DFT results

r²SCAN+rVV10 predicts that a Mo atom (bonded to 2 O and 2 Cl, and to 2 N of the surface) of intact adsorbed MoO2Cl2 on (NH2 + H)/GaN(10-10) (one Ga-NH2 bond per top Ga, one N-H bond per top N) (at a coverage of 1.01/nm²) has a height above the adsorbate-free surface's top heavy atom of 1.5 Å.
r²SCAN+rVV10 gives an O atom (in a molecule with no bond to the surface; bonded to C and Hf; O-C 1.43 Å, O-Hf 1.94 Å; one of 3 alike) of intact adsorbed Hf(OtBu)4 on β-Si3N4(0001) (6.0 NH2/nm², 6.0 NH/nm²) (at a coverage of 0.67/nm²) a height above the adsorbate-free surface's top heavy atom of 3.2 Å.